| formula | case | method | remark | specific resistance of one spin channel alone (spin up) [fΩ m²] | specific resistance of one spin channel alone (spin down) [fΩ m²] |
|---|---|---|---|---|---|
| fcc Rh(111) leads across roughly 10 Å of liquid-quenched Ti2ON | lowest-E of 3 small samples, bottom → top, close-packed rows ∥, leads aligned | PBEsol + Landauer transport | the same calculation in r2SCAN missed its lab check on sharp joins of pure metals; a learned potential made the glass; its magnetic state is unsure | 9.54 | 9.54 |
| Co-decorated Σ5(001) twist GB in fcc-Cu | occupying Cu lattice sites, 1.56 solutes per nm² | LDA + Landauer transport | the same calculation in r2SCAN missed its lab check on pure metals' clean boundaries; the functionals differ widely on the added resistance; what a magnetic solute adds depends strongly on the functional; may not be converged | 0.328 | 0.802 |
| Co substituting for Si at the (101) twin boundary in C54 TiSi2 | 1.24 solute atoms per nm², with a the shortest axis and c the longest | PBEsol + Landauer transport | the same calculation in r2SCAN missed its lab check on pure metals' clean boundaries; what a magnetic solute adds depends strongly on the functional; the functionals differ on the solute's moment; may not be converged | 2.16 | 2.35 |
| Mn-doped (21-31) twin boundary in hcp Ru | occupying Ru lattice sites, 3.21 solutes per nm² | r²SCAN + Landauer transport | this method missed its lab check on pure metals' clean boundaries; the functionals differ widely on the added resistance; what a magnetic solute adds depends strongly on the functional; may not be converged | 1.61 | 1.85 |
| Mn at the Sc site of the Σ3 (112) symmetric tilt grain boundary about [1-10] in L1₂ Al3Sc | 0.61 solutes per nm² of boundary | PBEsol + Landauer transport | the same calculation in r2SCAN missed its lab check on pure metals' clean boundaries; what a magnetic solute adds depends strongly on the functional; may not be converged | 3.81 | 3.54 |